Computed values

With r2SCAN+D3(BJ)-ATM+SOC, we obtain for a (100)-oriented CsGaP surface (Immm) (7.7 Å thick) a computed lowest direct band-gap energy E_dir of 0.901 eV.
Calculations on IrSeSn (P2_1/c) with N12-SX yield a computed E_g of 1.02 eV.
With BLYP, we obtain for a (001) surface slab of AuCu8Ni2 (~11 Å thick, indexed on the ordered crystal's axes, outermost Cu replaced by Pt) a DOS within ~0.2 eV of E_F of 0.612 states/eV per atom.
With PET-OMAD-S+D3(BJ) (machine-learned potential), we obtain for Br2CdCl2KRb (Cmcm) a volume of 30.3 Å³/atom.
Calculations on Au5Cu3In (Cm) with GGA-PBEsol yield a calculated density of 15.27 g/cm³, an avg. NN distance r_NN of 2.672 Å, a lattice constant a of 9.727 Å, a cell parameter along the b axis of 8.637 Å, a lattice parameter c of 3.586 Å and a cell angle beta (conventional cell) of 111.3 deg.
Calculations on Cu2STe2Zr (C2/m) with MACE-MPA-0 (machine-learned potential) yield a modulus of rigidity (Hill average) of 19.36 GPa, a Young's modulus (Voigt–Reuss–Hill average) of 49.37 GPa, a Voigt-Reuss-Hill Poisson ratio ν_VRH of 0.275, a longitudinal wave speed c_L in a polycrystal of 3.256 km/s, a transverse wave speed c_T in a polycrystalline solid of 1.813 km/s and a Debye temperature from elastic constants of 209.1 K.
Calculations on the (11-20) surface of ScO (R-3m) (13.1 Å film) with MACE-MPA-0 (machine-learned potential) yield a γ_surf of 0.72 J/m2.
With r²SCAN, we obtain for RuAsP (P2/m) a lattice constant a of 5.278 Å, a cell parameter along the b axis of 2.952 Å and a lattice parameter c of 6.059 Å.
With BEEF-vdW, we obtain for Pd substituting for Ge in Fe3Ge (Pm-3m) (1 in 8) a DOS within ~0.4 eV of E_F of 0.715 states/eV per atom, an electron spin polarization in an energy window around E_F of -40.25 % and a max. atomic spin moment m_s of 2.364 Bohr magnetons.
With DFT-LDA, we obtain for Ba3Bi2SSr (Immm) a computed E_g of 0.43 eV.
Calculations on a (11-20)-oriented Al2In3PSb4 surface (R3m) (4.4 Å thick) with r²SCAN yield a γ_surf of 0.43 J/m2.
With HSE, we obtain for Te on the P site in PPt5Ti (P4/mmm) (1 out of 4) a DOS within ~0.4 eV of E_F of 0.490 states/eV per atom.
Calculations on HfSe8TiV2 (C2/m) with HSE06+D3(BJ) yield a net magnetization of 0.21 μB per atom.
With HSE, we obtain for the (110) surface of ZrNH (F-43m) (7.0 Å film) an electron affinity of 2.30 eV.
Calculations on ClLaO2Pb (P2_1/m) with mTASK yield a computed E_g of 5.06 eV.
Calculations on a (010) surface slab of RuTa (approximately 10 Å thick, with Ni on the outermost Ru sites) with GGA-PBEsol yield a DOS within ~0.2 eV of E_F of 1.250 states/eV per atom.
With mBEEF, we obtain for a (100)-oriented In2O5Sr2 surface (C2/m) (19.2 Å thick) (remark: doubtful: it includes the strain energy of another functional's geometry) a γ_surf of 0.53 J/m2.
With WC, we obtain for a neutral Co interstitial in CoNiCuAl2 (P3m1) (30-atom cell, from the pure elements) (remark: doubtful: it includes the strain energy of another functional's geometry) a defect formation enthalpy ΔH_f of -1.37 eV.
With GGA-PBEsol, we obtain for a neutral N-site vacancy (site 6 of 8) in Ga3In3N8Sc2 (Cm) (32-atom supercell, elemental reference states) a defect formation enthalpy ΔH_f of 2.12 eV.
Calculations on Bi on the Ti site (5-fold site) in GeHfO8Ti2 (Cm) (1 out of 6) with vdW-DF-C09 (remark: doubtful: it includes the strain energy of another functional's geometry) yield a ΔE_sub of 8.03 eV.
Calculations on F on the O site (site 1 of 5) in CdO8Zn7 (Pmm2) (1 out of 16) with r²SCAN yield a lattice constant a of 3.267 Å, a cell parameter along the b axis of 13.23 Å, a lattice parameter c of 4.625 Å, an average bond length at the dopant site (4 nearest neighbors) of 2.182 Å and a relative change in mean atomic volume of 1.851 %.
With r2SCAN+SOC, we obtain for a (11-20)-oriented Cd3MgS3Se surface (P3m1) (4.1 Å thick) (remark: doubtful: it includes the strain energy of another functional's geometry) a γ_surf of 0.39 J/m2.
With GGA-PBEsol, we obtain for Zn on the Li site (site 1 of 2) in Cl6GeLi2Pb (R3) (1 out of 6) a total spin moment per cell of 1 Bohr magnetons and a max. atomic spin moment m_s of 0.296 Bohr magnetons.
Calculations on Fe6V7 (R-3m) with r²SCAN (remark: doubtful) yield a net magnetization of 0.68 μB per atom.